Calculated properties

Calculations on Rb7InBr4F4 [R3m] with r2SCAN meta-GGA yield a volume of 30.5 Å³ per atom.
With r²SCANh, we obtain for RaCa7W8O32 [P1] a volume of 13.5 Å³ per atom.